Simulation summary

Formula  Symmetry  Theory  Reuss lower bound on the bulk modulus at T = 300 K from GGA-PBEsol [GPa]  observed
ZnCr2O4  Fd-3m  PBEsol, Reuss's bound at 300 K  189.8  bulk modulus 183.1 GPa (spinel)
Nd₂NiMnO₆  P2₁/c, no. 14  PBEsol, Reuss's bound at 300 K  170.6  -
MoCoSi  Pnma  PBEsol, Reuss's bound at 300 K  253.9  -
Mn₆Ga₂C  P4/mmm, no. 123  PBEsol, Reuss's bound at 300 K  148.5  -